First-principles data

## SrCo$_3$Si$_7$ in R$\bar{3}$c
r2SCAN results
mean interband ε2 from 800 to 2500 nm: 19

## FeCo$_6$Ga in P$\bar{6}$m2
r2SCAN results
density: 8.88 g/cm³

## CaAcBiTe in R3m
r2SCAN with spin–orbit coupling results
r2SCAN gap with the coupling: 0.18 eV

## Rb$_2$SrSn$_2$Te$_4$ in C2/m
r2SCAN with spin–orbit coupling results
r2SCAN gap with the coupling: 0.83 eV

## Fe$_9$Ti$_7$O$_{24}$ in P1
r2SCAN+U shifted to the HSE06 gap results
theoretical onset above band gap: 0.73 eV
onset of direct absorption at 10 per μm: 2.91 eV
direct absorption at 589 nm: 0.58 per μm
efficiency of an ideal solar cell 0.5 μm thick by direct absorption: 15.0 %

## CaYSc$_2$ in P4mm
r2SCAN results
reflectance (450 nm): 47 %
reflectance (550 nm): 55 %
reflectance (633 nm): 57 %
reflectance (650 nm): 57 %

## AgPdO$_2$ in Pmmm
r2SCAN results
reflectance (450 nm): 21 %
reflectance (550 nm): 24 %
reflectance (633 nm): 34 %
reflectance (650 nm): 36 %

## Hf$_4$ZnC$_2$P in P$\bar{6}$m2
r2SCAN results
unscreened plasma energy of free electrons: 3.93 eV
least unscreened plasma energy over polarisations: 1.40 eV
lowest plasmon: 1.82 eV
width of clear window above plasmon: 0.00 eV
sunlight absorbed by an opaque piece: 49 %
daylight through a 10 nm film: 40 %